First-principles data

Sc3C4 in P4/mnc; r²SCAN; dNN(C–C): 1.28 angstrom; NN Sc–C separation: 2.16 angstrom